- Fe3Co2 intermetallic (I4/mmm), (001) face, 14.1 Å film: PBEsol work function 4.05 eV
- ordered FeS0.5Se0.5 (P4mm), 2D sheet, 4 layers: PBEsol (remark: doubtful) work function 4.81 eV
- Co1 Ge1 Ir1 Si1 (P21), (100) face, 14.1 Å film: PBE work function 4.61 eV
- Ge1 Si1 W1 (Cmcm), (001) face, 9.2 Å film: PBEsol work function 4.49 eV
- AuInSn (R-3m), (11-20) surface, 4.7 Å film: r²SCAN+SOC work function 4.25 eV
- CuAl4 intermetallic, (001) thin film, about 12 Å thick ({311} on the underlying cubic axes), with Sn for the outermost Al: PBE+D3(BJ) work function 4.05 eV
- nickel arsenide NiAs, (10-10) thin film, about 9 Å thick, with Bi for the outermost As: r²SCAN+rVV10 work function 4.24 eV
- monoclinic Nb6C5, (110) face, 13.5 Å film: BLYP work function 2.61 eV
- MnP-type NiSi (Pnma), (001) face, 13.8 Å film: r2SCAN work function 4.48 eV [experiment: NiSi (Pnma): work function 4.84 eV (approximate value)]
- B1 Ga1 N1 Sb1 (P3m1), (11-20) face, 5.2 Å film: PBEsol work function 4.60 eV
- AgCuAl intermetallic (C2/m), (100) face, 19.7 Å film: PBEsol work function 4.63 eV
- Cd2 F1 N1 (R-3m), (11-20) face, 6.9 Å film: LDA work function 4.60 eV